Relaxed structures from a DFT study of randomly placed Zr atoms on Al sites in Al (Fm-3m); 12.0 per 100 lattice sites

They can include metastable forms, forms that only their symmetry keeps from distorting, and reference structures, such as a clean host or a free molecule. Many lattices were held, and may come from another functional. Learned potentials proposed many of the starting structures, and made any amorphous part.

A periodic cell (183 Al and 25 Zr atoms), relaxed in PBEsol with the lattice free:
208
Lattice="4.1297 -10.0738 10.2232 4.0858 -8.1033 -12.2948 14.37 6.0511 0.0406" pbc="T T T"
Al 4.093 -8.11 -12.216
Zr 8.178 -6.169 -10.373
Al 6.155 -8.248 -10.31
Al 10.255 -4.179 -10.288
Al 18.445 -4.162 -10.259
Al 12.378 -6.193 -10.213
Al 14.384 -4.011 -10.14
Al 16.435 -2.078 -10.109
Zr 6.125 -10.364 -8.333
Al 8.194 -8.201 -8.276
Al 10.234 -6.17 -8.261
Al 10.294 -10.141 -8.181
Al 4.082 -8.199 -8.246
Al 12.329 -8.141 -8.153
Al 6.164 -6.196 -8.201
Al 18.35 -6.175 -8.181
Al 8.289 -4.085 -8.187
Zr 12.3 -4.121 -8.188
Al 14.278 -2.012 -8.159
Al 16.355 -0.13 -8.167
Al 14.358 -6.112 -8.142
Al 16.375 -4.084 -8.123
Al 8.234 -10.191 -6.204
Zr 6.118 -8.261 -6.247
Al 10.249 -8.156 -6.198
Al 8.252 -6.154 -6.205
Al 4.063 -6.14 -6.207
Al 10.226 -4.169 -6.19
Al 6.22 -4.03 -6.244
Zr 16.367 1.927 -6.163
Zr 6.158 -12.339 -6.068
Al 10.265 -12.087 -6.118
Al 12.308 -10.098 -6.081
Al 18.329 -8.16 -6.1
Al 14.337 -8.093 -6.103
Al 12.279 -6.147 -6.141
Al 16.351 -6.088 -6.118
Al 18.443 -4.225 -6.086
Al 14.339 -4.104 -6.07
Al 12.282 -2.101 -6.138
Al 16.419 -2.128 -6.104
Al 8.244 -2.01 -6.134
Al 14.303 -0.089 -6.112
Al 8.219 -8.176 -4.193
Zr 6.161 -6.127 -4.23
Al 10.251 -6.149 -4.161
Al 4.098 -4.08 -4.175
Al 8.226 -4.099 -4.189
Al 10.282 -2.164 -4.202
Al 6.144 -2.035 -4.163
Al 10.237 -14.132 -4.094
Al 16.482 -12.013 -4.062
Al 10.259 -10.103 -4.1
Al 14.354 -10.093 -4.06
Al 4.09 -8.193 -4.133
Al 12.31 -8.115 -4.071
Al 16.398 -8.094 -4.124
Al 14.359 -6.089 -4.075
Al 12.358 -4.119 -4.091
Al 12.455 -0.055 -4.059
Al 16.447 -0.084 -4.064
Al 8.146 0.072 -4.134
Al 8.239 -12.118 -4.031
Al 12.289 -12.106 -4.037
Al 6.175 -10.135 -4.007
Al 18.502 -10.064 -3.972
Al 18.474 -6.125 -4
Al 16.44 -4.108 -4.049
Al 14.426 -2.095 -4.049
Al 14.37 1.971 -4.045
Al 20.586 -8.059 -3.88
Zr 10.343 -0.109 -2.218
Al 10.197 -16.162 -2.061
Zr 16.592 -14.178 -2.054
Al 14.302 -12.14 -2.098
Al 16.356 -10.004 -2.07
Al 14.279 -8.095 -2.053
Al 10.363 -8.019 -2.056
Al 8.184 -6.215 -2.082
Al 4.107 -6.101 -2.07
Zr 6.177 -4.074 -2.076
Zr 10.261 -4.106 -2.069
Al 2.015 -4.022 -2.124
Al 4.04 -2.037 -2.133
Zr 8.163 -1.968 -2.079
Al 16.494 -2.015 -2.051
Al 12.296 2.07 -2.108
Al 14.316 4.137 -2.11
Al 8.257 -14.121 -1.961
Al 12.263 -14.085 -2.031
Al 10.255 -12.143 -2.007
Al 12.255 -10.108 -2.021
Zr 8.313 -9.997 -1.955
Al 6.07 -8.086 -1.999
Al 18.481 -8.093 -1.962
Zr 16.4 -6.19 -2.015
Al 12.364 -6.083 -2.007
Al 18.434 -4.063 -1.995
Al 14.452 -4.045 -2.003
Al 12.427 -2.078 -2.042
Al 6.055 -0.046 -2.006
Al 14.416 -0.014 -2.008
Al 6.219 -12.061 -1.942
Al 18.47 -12.03 -1.941
Zr 20.529 -10.083 -1.879
Al 4.099 -4.01 -0.097
Al 2.014 -1.998 -0.145
Al 4.069 -0.097 -0.06
Al 10.343 1.892 -0.059
Al 14.341 2.034 -0.09
Al 8.224 -16.18 0.049
Zr 16.238 -12.018 -0.045
Al 6.172 -10.054 0.013
Al 14.266 -9.993 0.041
Al 12.327 -8.041 0.026
Al 6.155 -6.066 0.028
Al 14.367 -6.069 0.035
Al 18.452 -6.084 0.049
Al 12.358 -4.109 0.023
Al 16.425 -4.092 -0.011
Al 6.113 -2.03 0.008
Al 14.405 -2.033 -0.048
Al 8.222 -0.001 0.03
Al 12.409 0.023 -0.037
Al 16.439 -0.001 -0.038
Al 6.232 1.998 0.031
Zr 10.275 -14.124 0.134
Al 8.236 -12.092 0.07
Al 12.364 -12.069 0.058
Al 10.335 -10.077 0.069
Al 18.413 -10.118 0.072
Zr 4.067 -8.101 0.133
Al 16.375 -8.11 0.094
Al 8.256 -8.029 0.084
Al 20.513 -8.044 0.141
Al 10.274 -6.044 0.06
Al 8.235 -4.019 0.053
Zr 10.392 -1.985 0.149
Zr 12.266 4.078 0.068
Al 2.074 -4.036 1.78
Al 6.141 -12.059 2.049
Al 8.216 -10.06 2.046
Al 6.241 -8.047 2.021
Al 4.126 -5.935 1.977
Al 14.37 -4.042 2.011
Al 4.158 -2.108 2.017
Al 16.34 -1.998 2.001
Al 6.18 -0.053 2.022
Al 14.374 0.03 1.961
Al 8.196 -14.149 2.067
Al 14.351 -12.078 2.122
Al 10.27 -12.011 2.112
Al 16.363 -10.075 2.07
Al 12.347 -10.026 2.138
Al 18.407 -8.071 2.077
Al 10.332 -8.043 2.062
Al 14.377 -8.003 2.107
Al 8.262 -6.016 2.053
Al 12.324 -6.031 2.099
Al 16.399 -6.034 2.118
Al 18.467 -4.126 2.085
Al 6.219 -4.028 2.07
Al 8.214 -2.044 2.08
Al 12.386 -2.015 2.112
Al 12.312 1.99 2.078
Al 10.316 -4.022 2.159
Al 10.3 -0.028 2.192
Al 4.107 -7.928 3.819
Al 16.436 0.178 3.928
Al 6.193 -10.018 4.049
Al 8.228 -8.01 4.003
Al 16.415 -3.916 3.995
Al 14.381 -1.907 3.974
Al 8.193 -12.123 4.092
Al 10.25 -10.07 4.081
Al 6.217 -6.007 4.09
Al 10.259 -6.013 4.142
Al 14.333 -5.962 4.135
Al 18.516 -6 4.139
Al 4.23 -4.096 4.115
Zr 14.482 -10.009 4.217
Al 12.298 -8.03 4.181
Al 16.457 -7.942 4.168
Al 8.238 -3.996 4.156
Al 12.327 -3.954 4.153
Al 10.276 -2.007 4.185
Al 12.283 0.026 4.153
Zr 18.46 -3.725 6.03
Al 6.076 -12.062 6.074
Al 8.172 -10.189 6.089
Al 6.39 -8.006 6.111
Al 16.515 -5.908 6.092
Zr 14.522 -3.75 6.09
Al 16.442 -1.66 6.122
Zr 10.05 -8.082 6.192
Al 14.378 -7.947 6.18
Al 4.265 -6.142 6.155
Al 8.185 -5.932 6.168
Al 10.228 -3.969 6.233
Al 12.245 -1.995 6.189
Zr 12.266 -5.948 6.259
Al 6.108 -10.015 8.123
Al 14.465 -5.906 8.129
Al 12.374 -8.109 8.17
Al 16.485 -3.928 8.222
Al 4.118 -8.042 8.291
Al 8.172 -7.999 8.339
Al 10.264 -6.038 8.281

A periodic cell (183 Al and 25 Zr atoms), relaxed in PBEsol with the lattice free:
208
Lattice="4.1251 -8.2492 -12.1051 -12.2997 4.1402 -8.0562 8.1505 12.2955 -4.0161" pbc="T T T"
Al -2.044 4.031 -22.197
Al -0.009 6.056 -22.146
Al -4.132 0.06 -20.175
Al -2.091 2.032 -20.163
Al -4.089 4.045 -20.172
Al -6.103 -1.943 -20.125
Al -0.021 4.092 -20.146
Al -2.037 6.097 -20.107
Al 1.934 6.142 -20.093
Al -0.06 8.159 -20.032
Zr 4.153 6.183 -18.264
Al 6.133 4.033 -18.165
Al -8.178 -2.062 -18.05
Al -4.106 -1.96 -18.08
Al -6.147 0.016 -18.105
Al -2.121 -0.017 -18.132
Al -4.128 2.046 -18.139
Zr -0.079 2.033 -18.122
Al 4.113 2.063 -18.12
Al -2.076 4.132 -18.135
Al 1.999 4.161 -18.082
Al -4.102 6.111 -18.133
Al -0.077 6.198 -18.054
Al -2.088 8.194 -18.068
Al 2.028 8.221 -18.116
Al 0.004 10.252 -18.091
Al -6.238 -4.122 -17.971
Al 0.046 -4.165 -16.161
Al -4.051 -4.015 -16.176
Al -4.186 4.1 -16.16
Al 4.13 4.152 -16.169
Al 2.037 6.221 -16.159
Al -6.13 -2.055 -16.074
Al -1.984 -2.114 -16.105
Al 2.016 -2.128 -16.146
Al 0.033 -0.118 -16.09
Al -8.147 -0.049 -16.09
Al -4.102 -0.005 -16.089
Al -6.15 1.971 -16.146
Al -2.118 1.986 -16.062
Al 6.126 1.996 -16.125
Al 8.16 4.021 -16.135
Al 6.172 6.108 -16.116
Al -4.154 8.161 -16.082
Al 4.082 8.184 -16.139
Al -0.021 8.26 -16.097
Al -2.032 10.271 -16.081
Al 2.073 10.287 -16.119
Al 4.065 -0.034 -16.03
Zr 2.073 2.093 -15.98
Zr -0.146 4.189 -15.951
Al -2.132 6.207 -16.042
Al 0.057 -6.253 -14.109
Al 2.082 -4.289 -14.099
Al -1.99 -4.147 -14.116
Zr 4.059 -2.236 -14.088
Al -4.086 -2.041 -14.111
Al -2.03 -0.082 -14.081
Al 2.058 -0.098 -14.084
Al 6.124 -0.095 -14.103
Al -10.104 0.005 -14.126
Al -6.129 0.022 -14.1
Al 8.206 1.922 -14.096
Al -8.157 2.03 -14.129
Al -4.169 2.051 -14.137
Al 4.211 2.084 -14.133
Zr 10.268 3.941 -14.121
Al 6.204 4.049 -14.13
Al -6.123 4.077 -14.089
Al -2.249 4.086 -14.072
Al 2.148 4.295 -14.146
Al -4.176 6.139 -14.084
Al 8.269 6.073 -14.065
Al 4.129 6.201 -14.101
Al 6.181 8.118 -14.125
Al -6.182 8.188 -14.114
Al -2.135 8.249 -14.108
Al -4.111 10.232 -14.105
Al -0.011 10.316 -14.122
Al -2.047 12.289 -14.084
Zr 0.087 -2.244 -14.003
Al -0.126 1.961 -14.038
Al -0.064 6.3 -14.045
Zr 2.036 8.274 -14.02
Zr 2.15 2.152 -12.251
Al -0.049 4.144 -12.285
Al -2.207 2.052 -12.165
Al 2.122 -6.211 -12.05
Al -2.064 -2.111 -12.086
Al 6.161 -2.1 -12.128
Al -4.11 0.024 -12.122
Al 0.059 -0.028 -12.092
Al 4.072 -0.029 -12.127
Al 6.179 1.95 -12.134
Al -10.142 2.066 -12.109
Al -6.168 2.113 -12.058
Al 8.233 3.977 -12.082
Al -8.199 4.11 -12.139
Al 4.156 4.125 -12.067
Zr 6.177 6.032 -12.059
Al -6.204 6.134 -12.053
Al 10.243 6.069 -12.075
Al -2.197 6.199 -12.098
Al 2.029 6.154 -12.074
Al -4.194 8.178 -12.092
Al 4.148 8.165 -12.092
Al -0.133 8.272 -12.098
Zr 8.22 8.251 -12.05
Al -6.19 10.16 -12.067
Al -2.112 10.239 -12.12
Al 2.016 10.374 -12.118
Al -4.103 12.247 -12.061
Al -0.069 12.349 -12.108
Al -2.133 14.312 -12.073
Al 0.099 -4.281 -12.049
Al 4.146 -4.196 -12.018
Al 2.118 -2.126 -12.004
Al -8.131 0.039 -12.047
Al -4.186 4.124 -12.037
Al 0.068 -2.081 -10.175
Al 6.163 -0.049 -10.196
Zr -0.127 2.118 -10.159
Zr -0.093 6.103 -10.155
Zr 2.004 8.344 -10.167
Al -4.011 -2.086 -10.091
Al 4.125 -2.124 -10.084
Al -2.059 -0.043 -10.115
Al -6.169 0.081 -10.071
Al 2.054 0.061 -10.119
Al 4.131 2.023 -10.121
Al 6.181 3.992 -10.06
Al -10.226 4.138 -10.128
Al 2.062 4.088 -10.067
Al -2.138 4.169 -10.059
Al 8.258 6.042 -10.062
Al -8.266 6.161 -10.068
Al 4.069 6.173 -10.057
Al -6.213 8.2 -10.059
Al -2.146 8.217 -10.084
Al 6.089 8.212 -10.073
Al -4.133 10.23 -10.071
Al -8.232 10.258 -10.059
Al -0.089 10.326 -10.108
Al 4.093 10.255 -10.103
Al -2.107 12.314 -10.093
Al 1.934 12.331 -10.079
Al 2.159 -4.139 -10.028
Al -8.239 2.119 -10.037
Zr -4.076 2.066 -10.009
Al -6.242 4.134 -9.996
Al -4.198 6.191 -10.039
Al -0.124 14.359 -9.958
Al -2.032 -2.02 -8.092
Al 2.109 -2.028 -8.101
Zr 4.203 -0.072 -8.126
Al -4.097 -0.048 -8.096
Al -0.033 -0.022 -8.136
Al 2.096 2.013 -8.089
Al 6.143 2.023 -8.1
Al -6.256 2.123 -8.052
Al 4.104 4.121 -8.122
Zr -12.155 4.191 -8.073
Al -4.138 4.154 -8.066
Al 6.161 6.083 -8.108
Al -2.119 6.177 -8.078
Al 2.017 6.234 -8.091
Al -4.186 8.22 -8.081
Al -0.053 8.249 -8.137
Zr 8.269 8.172 -8.145
Al -2.096 10.302 -8.111
Al -0.053 12.304 -8.082
Al -2.029 2.093 -8.035
Al -6.23 6.184 -8.012
Al 4.007 8.218 -8.018
Al 1.98 10.271 -8.013
Zr 6.104 10.312 -8.048
Al 4.016 12.268 -8.033
Zr -8.39 4.171 -7.892
Zr 0.043 4.152 -7.905
Al 0.071 -1.961 -6.08
Al 2.09 -0.056 -6.141
Al -2.04 -0.015 -6.108
Zr -4.131 2.011 -6.112
Al -0.068 1.967 -6.113
Al 4.167 2.027 -6.113
Al -6.134 4.131 -6.057
Al 2.191 4.18 -6.06
Al -4.146 6.196 -6.078
Zr -2.047 8.24 -6.072
Al -2.112 4.111 -6.026
Al -0.005 6.243 -5.985
Al 4.026 6.152 -6.047
Zr 6.07 8.086 -5.961
Al 1.973 8.234 -5.978
Al 4.055 10.25 -5.985
Al 8.194 10.205 -6.03
Al 6.178 12.357 -6.01
Zr 2.032 2.005 -4.178
Al -0.008 4.085 -4.175
Al -6.08 2.066 -4.053
Al 6.173 10.216 -4.053
Al 0.029 -0.019 -4.048
Al -2.058 1.998 -4.028
Al 4.078 4.064 -4.036
Al 2.025 6.186 -3.989
Al 4.04 8.163 -3.942
Al 0.052 2.094 -2.055
Al 2.072 4.079 -2.068

A periodic cell (183 Al and 25 Zr atoms), relaxed in PBEsol with the lattice free:
208
Lattice="0.0336 8.2009 12.0869 -0.0212 -12.3083 8.0625 16.4331 0.0404 0.018" pbc="T T T"
Al 0.041 -0.038 0.096
Al 4.075 -2.086 2.028
Al 0.038 -1.982 2.022
Zr 12.209 -1.703 2.039
Al 2.065 -0.072 2.05
Al 6.086 -0.065 2.011
Al 10.092 0.157 2.017
Zr 8.167 -2.043 2.053
Al 14.48 0.066 2.062
Zr 16.421 -4.107 3.82
Al 4.12 -4.1 4.044
Al 12.317 -3.996 4.04
Al 6.095 -2.031 4.044
Al 14.405 -1.961 4.027
Al 4.095 -0.073 4.042
Al 8.133 0.074 4.03
Al 10.226 2.109 3.998
Al 14.424 2.11 4.042
Al 8.158 -4.125 4.137
Al 2.057 -2.1 4.052
Al 10.238 -1.959 4.089
Al 0.037 -0.016 4.082
Al 2.096 1.907 4.078
Al 6.174 2.056 4.05
Al 12.321 0.106 4.258
Al 10.255 -8.206 6.046
Al 8.186 -6.231 6.015
Al 4.145 -6.077 6.041
Al 2.08 -4.137 6.023
Al 6.091 -4.063 6.018
Al 10.368 -4.083 5.967
Al 14.293 -4.072 6.011
Al 12.351 -2.073 6.026
Al 8.178 -1.898 5.99
Al 10.127 0.127 6.003
Al 4.19 1.978 6.036
Al 8.225 2.149 6.043
Al 16.393 2.132 5.995
Al 12.289 2.227 5.981
Al 6.284 -8.21 6.085
Al 14.367 -8.187 6.132
Al 2.039 -8.107 6.061
Al 12.306 -6.155 6.08
Zr 16.355 -6.046 6.067
Al 4.097 -2.065 6.056
Al 2.063 -0.074 6.085
Al 6.14 0.017 6.066
Al 14.508 0.058 6.076
Zr 0.004 -2.149 6.163
Zr 8.271 -3.997 7.831
Zr 12.268 0.139 7.839
Zr 4.224 4.229 7.811
Al 4.1 -8.186 7.948
Al 10.247 -6.162 7.926
Al 6.204 -6.107 8.046
Al 4.091 -4.13 8.046
Al 6.162 -2.046 8.021
Al 10.291 -1.975 7.966
Al 4.067 -0.031 8.044
Al 8.187 0.082 8.04
Al 6.208 2.132 8.029
Al 10.236 2.13 8.02
Zr 2.064 2.155 7.968
Al 2.052 -10.35 8.094
Al 6.126 -10.322 8.073
Al 10.214 -10.234 8.072
Al 12.29 -8.254 8.076
Al 8.213 -8.235 8.063
Al 2.06 -6.122 8.09
Al 12.352 -4.121 8.081
Al 2.089 -2.104 8.11
Al 14.272 -2.026 8.095
Al 0.065 0.058 8.084
Al 14.412 2.092 8.074
Al 12.322 4.113 8.082
Al 16.342 4.14 8.069
Al 8.288 4.16 8.061
Al 14.425 -10.22 8.15
Zr 0.067 -8.211 8.159
Al 14.413 -6.146 8.198
Al 16.409 -4.134 8.22
Al 10.303 -8.29 10.04
Zr 12.189 -6.223 10.031
Zr 8.364 -6.117 10.041
Al 6.295 -4.051 10.03
Al 10.284 -3.998 10.023
Al 8.288 -1.985 9.979
Al 16.358 -2.005 10.009
Al 12.274 -1.901 9.976
Al 6.179 0.079 9.993
Al 10.27 0.089 9.992
Al 8.233 2.132 10.037
Al 4.174 2.166 10.008
Al 6.203 4.145 10.03
Al 2.161 4.217 10.005
Al 4.189 6.13 10.042
Al 8.255 6.172 10.038
Al 4.122 -10.402 10.105
Al 12.318 -10.415 10.096
Al 0.078 -10.265 10.135
Al 8.158 -10.182 10.083
Zr 5.997 -8.209 10.078
Al 14.331 -8.208 10.117
Al 4.1 -5.99 10.148
Al 14.312 -4.152 10.102
Al 2.015 -4.118 10.105
Zr 4.183 -2.086 10.068
Al 2.084 0.032 10.076
Al 14.355 0.103 10.06
Al 12.281 2.075 10.053
Al 10.277 4.143 10.059
Al 14.279 4.104 10.128
Al 0.082 -6.168 10.208
Al 16.356 5.947 10.199
Al 12.317 6.065 10.151
Zr 2.271 -8.204 10.264
Zr 16.447 2.22 10.264
Al 12.239 -4.072 11.994
Al 2.062 -2.154 11.976
Zr 14.261 -2.048 12.045
Al 4.205 0.036 12.013
Al 8.219 0.077 12.047
Al 10.28 2.079 12.022
Al 8.276 -8.169 12.066
Al 12.282 -8.21 12.074
Al 16.368 -8.119 12.097
Al 14.25 -6.153 12.108
Al 6.313 -6.069 12.072
Al 16.305 -4.071 12.125
Al 4.211 -4.037 12.127
Al 8.32 -4.032 12.08
Al 6.297 -2.018 12.077
Zr 10.299 -1.902 12.098
Al 16.415 -0.084 12.09
Al 12.336 0.092 12.065
Al 2.201 2.017 12.122
Al 6.162 2.053 12.078
Al 14.319 2.127 12.139
Al 4.137 4.058 12.128
Al 8.224 4.097 12.069
Al 12.29 4.168 12.13
Al 2.071 6.073 12.124
Al 6.148 6.115 12.066
Al 10.223 6.176 12.068
Al 4.066 8.112 12.078
Al 8.189 8.212 12.094
Al 10.304 -6.117 12.162
Al 14.377 6.203 12.167
Al 4.187 -8.076 12.343
Zr 2.03 -5.914 12.445
Al 16.449 4.148 12.4
Al 1.921 -8.25 13.974
Al 0.091 1.823 14.047
Al 14.304 -8.162 14.132
Al 6.357 -8.099 14.054
Al 10.288 -8.126 14.127
Al 8.304 -6.088 14.114
Al 16.212 -6.129 14.133
Al 4.362 -5.882 14.069
Al 14.257 -4.1 14.117
Al 6.313 -4.012 14.105
Al 4.326 -2.065 14.132
Al 16.283 -2.054 14.136
Zr 2.139 -0.291 14.091
Al 14.33 -0.062 14.076
Al 6.241 -0.023 14.102
Al 4.133 1.957 14.142
Al 8.207 2.013 14.083
Al 12.29 2.033 14.054
Al 6.152 4.037 14.12
Al 2.213 4.079 14.106
Al 14.204 4.261 14.106
Al 12.321 -6.112 14.175
Al 10.334 -4.052 14.155
Al 2.103 -3.742 14.216
Al 12.321 -2.093 14.198
Al 8.318 -2.029 14.173
Al 10.308 -0.008 14.177
Zr 10.275 4.014 14.156
Al 2.001 -6.121 15.766
Zr 14.303 1.997 16.035
Al 6.25 -6.078 16.106
Al 10.275 -6.091 16.138
Al 8.254 -4.072 16.118
Al 16.302 -4.087 16.061
Al 8.285 -0.047 16.108
Al 12.284 0.007 16.114
Al 16.415 -0.047 16.124
Al 2.103 1.978 16.08
Al 10.307 1.98 16.139
Al 6.212 2.054 16.079
Al 14.35 -6.176 16.211
Al 4.172 -4.086 16.221
Al 6.267 -2.063 16.191
Al 10.329 -2.067 16.202
Al 14.379 -2.012 16.24
Al 2.087 -2.056 16.329
Zr 4.241 -0.05 16.256
Zr 12.403 -4.123 16.375
Zr 1.896 -4.347 18.051
Al 6.198 -4.112 18.16
Al 10.18 -4.103 18.169
Al 14.588 -4.139 18.249
Al 4.093 -2.173 18.228
Al 0.052 -2.07 18.203
Al 8.257 -2.063 18.165
Al 12.352 -1.919 18.208
Al 12.326 -4.042 19.956
